DFT results

Crystal  Symmetry  Functional  Volume [Å³/atom]
Co2AlSi2  P-3m1  r2SCAN  12.0